First-principles data

1. 4H-SiC, Ag_Si, 4H polytype, charge -1, spin 1, on the hexagonal site of Si, about C3v symmetry, nucleus: Si with 4 C at 1.84 to 1.90 Å, 1.84 Å from the atom with the most spin, mean of 6 alike: HSE06 (remark: the isotropic part lacks core polarization) isotropic HFCC of ²⁹Si 8.26 MHz, axial spin-dipolar term b of the ²⁹Si A-tensor (A∥ = a_iso + 2b) -0.33 MHz
2. diamond cubic Si (Fd-3m, #227), Zn_Si–Ni_i center, charge -1, spin 1/2, about Cs symmetry, nucleus: Si with 4 Si at 2.33 to 2.36 Å, 4.52 Å from the atom with the most spin, mean of 2 alike: PBEsol on HSE06 geometries (remark: the isotropic part lacks core polarization) isotropic HFCC of ²⁹Si -24.4 MHz, axial spin-dipolar term b of the ²⁹Si A-tensor (A∥ = a_iso + 2b) -3.16 MHz